{"compound": "TiN(001)/amorphous ZrO₂/TiN(001)", "system": "Zr atom (bonded to 6 O at 2.03 to 2.42 Å and 1 N at 2.32 Å; 2.5 Å into the amorphous ZrO2 from the electrode's outer plane) in a stack", "method": "r2SCAN ΔSCF", "remark": "atoms' shifts narrowly missed their lab check; one small model of the interface; the stack has a lower, rebuilt form; a final state screened by an electron from the metal, up to 1 eV under the poorly screened one; the oxide's binding energies are probably too high", "difference of the Zr 3d binding energy from that of gaseous ZrF4 (the solid's counted from the Fermi level, and the gas's from the vacuum level) [eV]": -9.07}